Simulation summary

According to DFT-r2SCAN, Fe substituting for Zn in stannite Cu2ZnGeSe4 (space group I-42m) (1 in 4) has a substitution energy of 0.8 eV.
According to DFT-HSE06, Mg2TiAu3 (space group P4/mmm, no. 123) has a calculated band gap of 0.0 eV.
At the EAM (force field) level, Pd5Au7(1 0 0) surface (space group C2/m, no. 12) (d_slab = 6.4 Å) shows a surface energy of 1.3 J/m2.
At the BEEF-vdW level, a neutral Al vacancy in Ti2MnPt2PdAl2 (space group P-4m2) (32-atom cell, from the pure elements) (remark: doubtful: it includes the strain energy of another functional's geometry) shows a formation energy of 2.3 eV.
According to AM05, Br substituting for S (site 2 of 4) in Y5S7 (space group C2/m) (1 in 21) has a density of states within about 0.4 eV of the Fermi level of 0.248 states/eV per atom.
According to DFT-r2SCAN, MoPt2Si2Ge(1 1 0) surface (space group Pmc21, no. 26) (d_slab = 9.8 Å) has a surface energy of 1.9 J/m2.
At the SG4 level, Mg2Zr2Cd (space group I4/mmm, no. 139) shows a calculated band gap of 0.0 eV.
At the BEEF-vdW level, Sc4Pt2Ag(10-11) surface (space group R-3m, no. 166) (d_slab = 11.8 Å) (remark: doubtful: it includes the strain energy of another functional's geometry) shows a surface energy of 1.3 J/m2.
According to DFT (LDA), S at the Br position in CsGeBiBr6 (space group P312, no. 149) (1 out of 18) (remark: doubtful: it includes the strain energy of another functional's geometry) has a substitution energy of 1.8 eV.
At the evGW0@r2SCAN level, Re substituting for Si in orthorhombic SiSe2 (space group Ibam) (1 in 16) shows a calculated widest gap near the Fermi level of 1.564 eV and a calculated gap between filled and empty levels of 1.564 eV. In experiments on undoped SiSe2 (phase not stated), the band gap is 2.4 eV.
According to r2SCAN+rVV10+SOC, BiAs3S6 (space group P21/m, no. 11) has a calculated smallest direct gap of 1.029 eV.
At the DFT-PBEsol level, Ag at the Au position in BaMgAu2Ga (space group I-4m2, no. 119) (1 out of 10) shows a substitution energy of 0.8 eV.